YCrS3 (Pnma), at 600 K by r²SCAN => wavenumber below which vibrational modes carry 50% of the heat current 63 cm-1, wavenumber below which vibrational modes carry 90% of the heat current 224 cm-1
trigonal strontium ruthenium iridium oxide (SrRuIrO6) (P312), temp. 300 K by r²SCAN => wavenumber below which vibrational modes carry 50% of the heat current 62 cm-1, wavenumber below which vibrational modes carry 90% of the heat current 158 cm-1
monoclinic barium zinc ruthenium oxide (Ba6ZnRu2O12) (C2/m), temp. 300 K by r²SCAN => wavenumber below which vibrational modes carry 50% of the heat current 48 cm-1, wavenumber below which vibrational modes carry 90% of the heat current 132 cm-1
orthorhombic strontium thioaluminate (Cccm), temp. 300 K by r²SCAN => wavenumber below which vibrational modes carry 50% of the heat current 85 cm-1, wavenumber below which vibrational modes carry 90% of the heat current 266 cm-1
tetragonal barium neodymium cobalt sulfide (BaNd2CoS5) (I4/mcm), temp. 600 K by r²SCAN => wavenumber below which vibrational modes carry 50% of the heat current 41 cm-1, wavenumber below which vibrational modes carry 90% of the heat current 136 cm-1
monoclinic UPb2TeO8 (P21/c), temp. 300 K by r²SCAN => wavenumber below which vibrational modes carry 50% of the heat current 41 cm-1, wavenumber below which vibrational modes carry 90% of the heat current 233 cm-1
monoclinic As2TeSe6 (C2/m), temp. 300 K by r2SCAN+rVV10 => wavenumber below which vibrational modes carry 50% of the heat current 36 cm-1, wavenumber below which vibrational modes carry 90% of the heat current 86 cm-1
normal spinel magnesium orthostannate, temp. 300 K by r²SCAN => wavenumber below which vibrational modes carry 50% of the heat current 79 cm-1, wavenumber below which vibrational modes carry 90% of the heat current 252 cm-1
trigonal lead actinium gallium oxide (PbAc3Ga5O14) (P321), temp. 600 K by r²SCAN => wavenumber below which vibrational modes carry 50% of the heat current 52 cm-1, wavenumber below which vibrational modes carry 90% of the heat current 390 cm-1
Mn2Ga5 (P4/mbm), at 300 K by r²SCAN => wavenumber below which vibrational modes carry 50% of the heat current 101 cm-1, wavenumber below which vibrational modes carry 90% of the heat current 171 cm-1
MnTi(BO3)2 (R-3), at 600 K by r2SCAN+U => wavenumber below which vibrational modes carry 50% of the heat current 105 cm-1, wavenumber below which vibrational modes carry 90% of the heat current 301 cm-1
monoclinic beryllium diphosphide (P21/c), temp. 600 K by r²SCAN => wavenumber below which vibrational modes carry 50% of the heat current 92 cm-1, wavenumber below which vibrational modes carry 90% of the heat current 181 cm-1
tetragonal Zn4TeSe2S (I-42m), temp. 600 K by r²SCAN => wavenumber below which vibrational modes carry 50% of the heat current 39 cm-1, wavenumber below which vibrational modes carry 90% of the heat current 84 cm-1
monoclinic La2SiO4CN2 (P21/c), temp. 300 K by r²SCAN => wavenumber below which vibrational modes carry 50% of the heat current 56 cm-1, wavenumber below which vibrational modes carry 90% of the heat current 287 cm-1
PdF4 (Fdd2), at 600 K by r²SCAN => wavenumber below which vibrational modes carry 50% of the heat current 50 cm-1, wavenumber below which vibrational modes carry 90% of the heat current 147 cm-1
tetragonal ZnLaSbO (P4/nmm), temp. 300 K by r²SCAN => wavenumber below which vibrational modes carry 50% of the heat current 51 cm-1, wavenumber below which vibrational modes carry 90% of the heat current 304 cm-1